Computed values

With HSEsol, we obtain for Cd6Zn4S6TeSe3 (P1) (remark: doubtful: it includes the strain energy of another functional's geometry) an enthalpy of mixing ΔH$_{mix}$ from the Cm end members Cd$_3$Zn$_2$S$_3$Se$_2$ and Cd$_3$Zn$_2$S$_3$Te$_2$ of 0.331 meV per atom.